Computed values

According to HSE06 ΔSCF on r2SCAN+rVV10 geometries, a Hf atom (in C7H12HfNO; bonded to N, O and 5 C, and to 2 O of the surface) of the adsorbed product of the step O-Hf(C5H5)(NMe2)2* + H2O → O-Hf(C5H5)(NMe2)(OH)* + HNMe2 (earlier: HfCp(NMe2)3 binds at O-H and loses NMe2 as HNMe2) on amorphous HfO<sub>2</sub> surface at a coverage of 6.7 OH per nm² (surface coverage 0.84 nm⁻²) (remark: its lab check passed, but had no case like this; one small patch, and a learned potential made the glass; its calibration, in a metal, may not carry over; the product may have lower forms; less sure for a transition metal in a compound) has a Hf 4f7/2 core-level binding energy (CLBE, from the surface's pre-adsorption vacuum level, aligned to one measured peak) of 20.36 eV.